Calculated properties

Compound & Space group & Case & Theory & Density of states within about 0.4 eV of the Fermi level [states/eV per atom] \\
\hline
Y3Pt12Ga & P4/mmm & neutral Pt interstitial, 32 atoms/cell & MS0 & 0.563 \\